DFT results

HSE06@PBE gives a sheet of InGaSSe (two layers, parallel, Se over a hollow) (remark: doubtful) an E$_{vac}$ − E$_{VBM}$ of 6.31 eV.
GW (G0W0@PBE) predicts that calcite-type AlBO$_{3}$ has a calculated bandgap of 8.54 eV.
DFT (PBE) predicts that trigonal HfZrCN [P3m1] has a calculated bandgap of 0.00 eV.
SevenNet-0 (machine-learned potential) gives TaNbCN [P3m1] (2 + 2 superlattice) a bulk modulus of 273 GPa.
MACE-MPA-0 (machine-learned potential) gives rhombohedral HgZnSeS [R3m] ((4,4) superlattice) a ΔH$_{f}$ of -0.43 eV/atom.
DFT (PBE) gives orthorhombic CuGaSeS [I2$_{1}$2$_{1}$2$_{1}$] ((1,1) superlattice) a V/N of 20.8 Å3/atom.
rev-vdW-DF2 gives monoclinic Sn$_{2}$Pb$_{2}$SSe$_{3}$ [Pm] ((2,2) superlattice) a m$_{e}$* of 0.21 m_e.
PBE0@PBE predicts that a two-dimensional structure of Sb$_{2}$Se$_{3}$ (bilayer, 0° twist, Se over deeper-lying Se) (remark: doubtful: the step to a band edge, which was taken from another method's bands, may not hold here) has an E$_{vac}$ − E$_{VBM}$ of 5.44 eV.
DFT (r2SCAN) gives monoclinic Zn$_{6}$SSe$_{5}$ [Cm] a calculated bandgap of 1.98 eV.
hybrid DFT (HSE06) predicts that a two-dimensional structure of platinum selenide (PtSe$_{2}$) (2L, θ = 180°, Se atop Se) has a calculated smallest direct gap of 1.640 eV.
DFT (PBEsol) gives AuCuSn [I4/mmm] a DOS within ~0.4 eV of E$_{F}$ of 0.303 states/eV per atom.
PET-OMAD-S (machine-learned potential) gives GaBP2 [P3m1] a V/N of 15.5 Å3/atom.